Crystal; Symmetry; System; Functional; Remark; Result
CuPdSb2; P-3m1; -; DFT (PBEsol); -; "density of states within about 0.2 eV of the Fermi energy 0.420 states/eV per atom; free-carrier plasma energy averaged over all directions 6.647 eV; in-plane Drude plasma frequency 6.964 eV; bare c-axis plasma frequency ω_p,c 5.964 eV; mean ρ_0 × λ over crystal directions 10.71 10⁻¹⁶ Ω m²; ρλ figure of merit for basal-plane transport 9.894 10⁻¹⁶ Ω m²"
In2CaSe4; Fd-3m; -; DFT (PBEsol); -; average electron effective mass 0.14 m_0
Ga3Mg6Si2Ge; C2; -; PBEsol+D3(BJ); -; density of states within about 0.4 eV of the Fermi energy 0.228 states/eV per atom
ZrPtGa; P63/mmc; -; optB88-vdW; -; mean atomic volume 17.4 Å³ per atom
NaBiTi2O6; Imm2; -; r2SCAN+D3(BJ)-ATM; without LO-TO splitting; highest optical phonon frequency at Γ 818 cm-1
Hf2PtNiGe2; R3m; -; DFT (PBEsol); without LO-TO splitting; highest optical phonon frequency at Γ 248 cm-1
BaSr3Zn4O8; Pm; -; DFT (PBEsol); -; formation energy from the elements -2.14 eV per atom
Zn4KP2As; P4/mmm; -; MACE-MPA-0+D3(BJ) (machine-learned potential); -; "C44 10.91 GPa; Poisson's ratio from the Hill-averaged bulk and shear moduli 0.347; isotropic aggregate V_P 3.965 km s⁻¹; shear sound speed (polycrystalline) 1.919 km s⁻¹; Debye temperature from elastic constants 234.7 K"
Ca2TeI2; R-3m; -; optB88-vdW; -; calculated E_g 2.56 eV
LiBiSSe; R3m; -; DFT (PBEsol); doubtful; "relative permittivity ε_r (electronic contribution, averaged over directions) 11.40; n_∞ (orientational average) 3.376"
IrRu3; P-6m2; -; MS2; -; "density of states within about 0.2 eV of the Fermi energy 0.747 states/eV per atom; mean Fermi velocity ⟨v_F⟩ 6.107 10⁵ m/s; energy per atom referenced to the P63/mmc structure 27.49 meV/atom"
Mo2W2S7Se; P3m1; -1.5% biaxial strain in the (0001) plane; HSE06+D3(BJ); -; "calculated minimum direct energy gap 2.082 eV; strain energy 8.094 meV/atom; average in-plane stress (σ_xx + σ_yy)/2 (tensile > 0) -5.231 GPa"
SrLi2S2; P-3m1; -; DFT (PBEsol); -; mean atomic volume 20.0 Å³ per atom
CaCs2I3Cl; Immm; -; HSE06 hybrid DFT; -; calculated E_g 5.13 eV
Cd5SSe3Te; R3m; -1.2% uniaxial strain along [11-20]; DFT-LDA; -; mean atomic volume 27.2 Å³ per atom
AgLaOSe; P4/nmm; +2% uniaxial strain along [001]; r2SCAN meta-GGA; -; ε(0) 22.8
MgCd5S4Se2; P-3m1; -; PET-OMAD-S (machine-learned potential); -; mean atomic volume 20.2 Å³ per atom
LuLaPS; R3m; -; DFT (PBEsol); -; formation energy from the elements -1.90 eV per atom
Sn5S2Se3; I4/mmm; -; DFT (PBEsol); without LO-TO splitting; highest optical phonon frequency at Γ 181 cm-1
Al2GaInP4; Cm; -3% biaxial strain in the (001) plane; r2SCAN meta-GGA; -; ε(0) 10.5
InLiK2Br2Cl4; P1; -; MACE-MPA-0 (machine-learned potential); -; mean atomic volume 34.4 Å³ per atom
AgY2F8; C2/m; -; r2SCAN meta-GGA; -; lowest Γ-point phonon frequency excluding acoustic modes (imaginary reported as negative) 61.36 cm-1
SnAgSc; P-6m2; -; HSE06 hybrid DFT; -; formation energy from the elements -0.45 eV per atom
ZnAu2LaSi; I-4m2; -; PET-OMat-S (machine-learned potential); -; "C44 32.74 GPa; Poisson's ratio from the Hill-averaged bulk and shear moduli 0.394; isotropic aggregate V_P 3.540 km s⁻¹; shear sound speed (polycrystalline) 1.480 km s⁻¹; Debye temperature from elastic constants 181.3 K"